Calculated properties

| formula | symmetry | system | method | remark | result |
|---|---|---|---|---|---|
| gaseous HfF2 | - | name: hafnium difluoride | r²SCAN-D4//ωB97X-D3(BJ) | not checked against measurements | E(neutral) − E(anion) at the anion's equilibrium geometry 1.14 eV |
| amorphous In-Ga-Zn-O (In:Ga:Zn = 5:1:3) | - | O atom (bonded to 4 In at 2.10 to 2.28 Å), defect-free quenched configuration #3 | r²SCAN with semicore states | such values missed their lab check; a learned potential made the glass | ¹⁷O quadrupole coupling C_Q (eQV_zz/h) -2.86 MHz |
| single gas-phase pair of neutral B and Ge atoms | - | lowest electronic state found, head-on collision, vs. center-of-mass energy | scalar-relativistic CCSD(T) | not checked against measurements | internuclear separation at closest approach for E = 1000 eV 0.3388 angstrom; internuclear separation at closest approach for E = 3000 eV 0.2054 angstrom |
| clean TiN(100) | - | surface N atom (bonded to 5 Ti, and to Si of the adsorbate; 0.2 Å above the adsorbate-free surface's top heavy atom) beside intact adsorbed SiHCl3, adsorbed at a surface density of 0.86 × 10¹⁴ per cm² | r²SCAN on r²SCAN+rVV10 geometries | at best metastable, as a reacted form is lower | net Bader charge of the nitrogen atom in the ground state -2.07 e; Q_Bader of N (final state, incl. core-hole charge) -1.65 e |
| α-GaN | - | chromium atom occupying a gallium lattice site, 0 charge state, S = 3/2, symmetry close to C1 | DFT-HSE06 | - | net unpaired spin on all chromium atoms combined 2.82 electrons; net unpaired spin on all gallium atoms combined 0.10 electrons; net unpaired spin on all nitrogen atoms combined 0.09 electrons |
| gaseous SiH2Me | - | name: dihydrido(methyl)silicon | ωB97M-V//ωB97X-D3(BJ) | - | Si 3p AO contribution to the ionized MO (vertical ionization) 76 %; Si 3s AO contribution to the ionized MO (vertical ionization) 10 %; H 1s AO contribution to the ionized MO (vertical ionization) 8 %; RMS radius of the vertically ionized orbital 1.6 angstrom |
| 4H-SiC | P63mc, #186 | manganese atom occupying a silicon lattice site, 4H polytype, charge +1, spin 1, on the hexagonal site of Si, about C3v symmetry, nucleus: C with 4 Si at 1.88 to 1.89 Å, 3.62 Å from the atom with the most spin, mean of 3 alike | r²SCAN on HSE06 geometries | may be spin-contaminated; in a test radical the isotropic part was over 25% off the all-electron value | isotropic ¹³C hyperfine coupling constant 0.35 MHz; dipolar ¹³C hyperfine coupling constant T (A∥ = a_iso + 2T) 0.55 MHz |
| IrSi(011) (Si termination, axes b < a < c) with a NH3 adlayer | - | 1.57 nm² surface supercell | optB88-vdW//rev-vdW-DF2 | not checked against measurements; the program warned about an electronic state | E_ads per adsorbate at 5.1 nm⁻² (average, negative = bound) -0.74 eV |